First-principles data

[transition-state theory on r2SCAN+rVV10] clean TiN(100), reaction MoOF4 → MoOF3* + F* at a full inhibitor layer of aniline (bound by aniline → C6H6N* + ½ H2; 4.5 per nm²), lateral cell area 1.78 nm², under 10 Pa of gas (remark: not checked against measurements; from a constrained structure, not a true saddle; other bonds change too; the inhibitors move aside, over an unknown barrier; the top may be a constrained point on the way into the layer; with estimated vibrations): log10 of the reverse rate constant in s⁻¹ at 400 °C = -14.6
[HSE06] vacant O site near the boundary between non-crystalline Al2O3 and non-crystalline InGa3Zn2O8, 6.7 Å into the amorphous InGa3Zn2O8 from interface 2, total charge +1, reaction: H in the O vacancy → the vacancy + H on a nearby anion (remark: one path at one site in one model; the products have a lower arrangement; not checked against measurements): energy of reaction (final minus initial state) = -0.34 eV
[HSE06 on r2SCAN geometries] hexagonal GaN (space group P63mc), Mn_Ga at the (0001) I2 stacking fault, net charge -1 e (remark: not checked against measurements): dopant segregation energy at the site closest to the fault plane, taken from the side of the polar fault with the lower dopant energy, negative values meaning segregation is favored = 0.070 eV, minimum segregation energy over sites near the planar fault, for the side of the polar fault on which the defect has the lower energy, negative if bound to the fault = 0.005 eV
[HSE06] L10 PtZn (space group P4/mmm) (remark: not checked against measurements): product of bulk resistivity and electron mean free path for current along a, with constant mean free path = 13.4 ×10⁻¹⁶ Ω m², ρ₀λ product along c (constant mean free path approximation) = 7.83 ×10⁻¹⁶ Ω m², direction-averaged ρ₀λ product (constant mean free path approximation) = 10.8 ×10⁻¹⁶ Ω m²
[LDA on r2SCAN geometries] cubic InP (space group F-43m), (111) nanotwin three interplanar spacings thick, two-interface total (remark: not checked against measurements): planar fault energy = 21.0 mJ/m²
[HSE06 on r2SCAN geometries] amorphous InGaZnO4 (cooled at 270 K/ps), O atom (neighbours Ga at 1.87 Å (which has 4 O), In at 2.08 Å (5 O), In at 2.17 Å (4 O), Zn at 2.37 Å (6 O); 3.44 Å from the defect) at an O vacancy (charge +1; the missing O was bonded to 2 In, 1 Ga and 1 Zn; nearest metals In at 1.9 Å, Zn at 2.3 Å, In at 2.8 Å, Ga at 3.3 Å and Ga at 3.4 Å) (remark: not checked against measurements; a learned potential made the glass; it may ionize in a larger cell; this form is never the stable one in HSE06): ¹⁷O a_iso = -87.0 MHz, ¹⁷O hyperfine principal value (smallest in magnitude) = -76.0 MHz, intermediate-magnitude principal value of the ¹⁷O hyperfine tensor = -76.0 MHz, principal value of A(¹⁷O) with the largest magnitude = -109 MHz
[rev-vdW-DF2] adsorbed SiHCl2 on Si/Ti-terminated Ti5Si3(0001) (remark: this method missed its lab check; the program warned about an electronic state; some starts fell apart, so it may be short-lived): formation energy relative to HCl(g), SiH4(g) and H2(g) = -4.16 eV
[RPBE] single Rh adatom on a pseudomorphic Cu monolayer on Rh(111) (remark: the same calculation in r2SCAN+rVV10 missed its lab check on metal adatoms; the added element's arrangement is assumed): atomic adsorption energy with respect to the isolated atom (negative means binding) = -3.197 eV
[rev-vdW-DF2] Ir(cyclo-CCHCHCHCH)(C2H4)2(ads) on Ir(211): shortest bond from adsorbate Ir to surface Ir = 2.61 Å, shortest C–Ir bond length between adsorbate and surface = 2.09 Å, shortest H–Ir bond length between adsorbate and surface = 1.95 Å, longest iridium-carbon bond length in the adsorbate = 2.14 Å, d_max(C-C) within the adsorbate = 1.51 Å, intramolecular C–H bond length of the adsorbed species = 1.18 Å
[ωB97X-D3(BJ)] gaseous CoF4⁻, quintet, anion of: cobalt tetrafluoride: distance between the central Co atom and a coordinating F atom = 1.804 Å, smallest F–Co–F bond angle = 103 deg, widest F–Co–F angle = 114 deg
[HSE06-D3(BJ)//r2SCAN+rVV10] H-covered Si(001)-2×1, reaction H* + H* → H2(g) (recombinative desorption) at facing atoms of two dimer rows (Si-H and Ge-H), slab model with a 2.36 nm² lateral cell (remark: r2SCAN+rVV10 missed its lab check on barriers; the path was followed in a higher electronic state): barrier height = 2.36 eV, reverse barrier height with respect to the products in their adsorbed state = 0.34 eV
[transition-state theory on RPBE//r2SCAN+rVV10] otherwise H-passivated Si(001)-2×1 surface, reaction NH3(g) → NH2* + H* (dissociative adsorption) at neighbouring atoms of two dimers in one row (bare Si and bare Si), slab model with a 2.36 nm² lateral cell (remark: r2SCAN+rVV10 missed its lab check on barriers): log10 of the rate constant in s⁻¹ from the adsorbed state at 400 °C = 10.6, log10 of the rate constant in s⁻¹ from the adsorbed state at 600 °C = 11.1, log10 of the rate constant in s⁻¹ from the adsorbed state at 800 °C = 11.4, log10 of the rate constant in s⁻¹ from the adsorbed state at 1000 °C = 11.6
[HSE06] Si DB backed by three Si atoms near the Si(001)/SiO2 interface, Si side of interface 2, d = 0.8 Å (remark: one site in one model; this method missed its lab check): 29Si isotropic hyperfine interaction at the main spin-bearing atom, charge state 0 = -305.8 MHz
[transition-state theory on r2SCAN+rVV10] clean (110) facet of W, reaction HfCl4 → HfCl3* + Cl* at a full inhibitor layer of butylamine (bound by BuNH2 → C4H10N* + ½ H2; 6.1 per nm²), lateral cell area 1.48 nm², under 10 Pa of gas (remark: not checked against measurements; a higher saddle may lie on the way; from a constrained structure, not a true saddle; the product can fall back, so it assumes a further step that takes 1 s; the top may be a constrained point on the way into the layer; with estimated vibrations): log10(net TOF / s⁻¹) at 150 °C, without competing reactions = -34.9, log10(net TOF / s⁻¹) at 250 °C, without competing reactions = -28.6, log10(net TOF / s⁻¹) at 350 °C, without competing reactions = -25.8
[r2SCAN+rVV10] amorphous SiO2 with 4.1 OH per nm², reaction Ru(chd)(CO)3 → Ru(chd)(CO)2* + CO (Ru(chd)(CO)3 = tricarbonyl(1,3-cyclohexadiene)ruthenium), 1.45 nm² cell (remark: this method missed its lab check on barriers; a lower path may exist; one patch of a glass that a learned potential made; the slab has a lower form): transition-state energy relative to the adsorbed state = 1.84 eV, apparent activation energy relative to the separated reactants = 0.87 eV
[ωB97M-V/SMD//B3LYP-D4 with no outer waters] aqueous-phase [Cu(OH)3(H2O)]−, square planar, doublet: Cu charge in Knizia's intrinsic atomic orbital scheme = 1.37 e, total IAO partial charge of the H₂O ligand = 0.07 e, average net charge per OH⁻ ligand from IAO population analysis = -0.81 e, IAO partial charge of the most positively charged hydrogen atom = 0.428 e, Cu atomic spin density = 0.69
[RPBE//rev-vdW-DF2] the reaction ring-C6* → chain-C6* on Ni/Si-terminated NiSi(111), chain-C6: a chain of bare carbon atoms, ring-C6: a ring of bare carbon atoms (remark: the surface itself rearranges): activation energy from the adsorbed reactant = 2.23 eV
[LC-ωPBE-D3(BJ)/SMD//B3LYP-D4] Zr-O scission by HO2⁻(aq) (no O-O scission in the anion, ZrO2 modeled as the cluster Zr(OH)3-OZr(OH)3), 3 additional explicit water molecules, 1 M etchant, pathway in which the metal first binds the incoming group (remark: this method missed its lab check; the metal has fewer neighbors than in many solids, so may react far more easily than its film; the metal may hold too few waters; ωB97M-V's barriers on metals are below measured ones; forms with a further bridge, which can be much lower, were left out): largest free energy barrier at 25 °C measured from the reactants or any preceding minimum = 52.3 kJ/mol, log₁₀(k_TST/s⁻¹) per bond (25 °C, [etchant] = 1 M) = 3.6
[HSE06 on r2SCAN+rVV10 geometries] O-site vacancy at the (100)-plane 180° domain wall in Pca2₁ orthorhombic HfO2, with the tetragonal pattern reversed and the polar layers in register, charge +2, defect at (0.25, 0.75, 0.25) of the non-polar parent's cell, 3-fold O site, one defect per 51 Å² of wall (remark: not checked against measurements; the wall slides freely from some places; the wall is held partway through a step, so it depends on the defects' spacing; uncorrected for its images' field, which can attract the wall): binding energy between defect and domain wall, E_b > 0 for attraction = 1.259 eV
[ωB97X-D3(BJ)] gaseous TiCl3(OPh), name: trichloro(phenoxo)titanium: distance between the central Ti atom and a coordinating Cl atom = 2.180 Å, r(Ti-O) = 1.729 Å, θ_Cl-Ti-Cl = 110 deg, smallest Cl–Ti–O bond angle = 108 deg, θ_max(Cl–Ti–O) = 109 deg
[r2SCAN+rVV10] NH3 adsorbed on fluorinated β-Ga2O3(010), with 2.9 terminal F and 8.7 bridging F per nm², coverage 0.73 per nm², intact (remark: the surface is metastable, as it has a lower form; a bond of the surface opens): shortest bond from adsorbate N to surface Ga = 1.97 Å, shortest hydrogen bond donated by the adsorbate's N-H group, H···F distance = 1.79 Å, largest Δr(N–H) upon adsorption = 0.016 Å
[r2SCAN+rVV10] uncovered (0001) face of ruthenium, surface Ru atom (bonded to 12 Ru; 2.0 Å below the surface's top heavy atom; one of 16 alike): shortest Ru-Ru bond distance = 2.57 Å, upper end of the Ru–Ru bond-length range = 2.70 Å
[RPBE//rev-vdW-DF2] decomposition of surface-bound Si2H6 to surface-bound SiH3SiH2 and H on Mo(110) with 8.0 coadsorbed O atoms per nm², slab area 1.12 × 10⁻¹⁴ cm² per cell (remark: not checked against measurements; the layer rearranges into a higher form than its reference, and a lower one may exist; an adsorbate has partly split; an adsorbed state may be short-lived; it may split as it lands): reaction energy at infinite separation of the adsorbed species = -0.27 eV
[PBEsol] 4H-SiC (space group P63mc), Ir_C defect, 4H, C(k) site, q = +1 (remark: from a small supercell, whose images affect the defect strongly): d(Ir–Si) for the 3 closest Si atoms = 2.19 Å, force constant k of the Ir–Si stretch (3 nearest Si atoms) = 19.9 eV/Å², Ir–Si distance (4th nearest Si atom) = 2.21 Å, bond-stretching force constant k between Ir and its 4th closest Si atom = 18.0 eV/Å²